First-principles data

PET-OMAD-S+D3(BJ) (machine-learned potential) run on monoclinic H4SnP2F2 (C2/m, monoclinic), under biaxial strain of -3% in the (001) plane, other dimensions fixed (remark: without LO-TO splitting) finished: ω_max(Γ) = 2424 cm-1